Calculated properties

We ran BEEF-vdW on CuAgB₂Se₄ [No. 82] and found that its E_f is -0.04 eV atom⁻¹.

When Hf₄Ni₃Au [No. 6] is calculated with DFT-HSE06, the atomic volume is 17.2 Å^3/atom.

When Ba₃N [No. 67] is calculated with DFT-r2SCAN, the density is 3.998 g/cm3, the average nearest-neighbor distance is 2.941 angstrom, the lattice parameter along the a axis is 7.040 angstrom, the lattice constant b is 23.10 angstrom and the average N-site bond length (4 nearest neighbors) is 2.564 angstrom.

When SrYCuS₂Se [No. 63] is calculated with DFT-r2SCAN, the average electron effective mass is 0.72 m_e.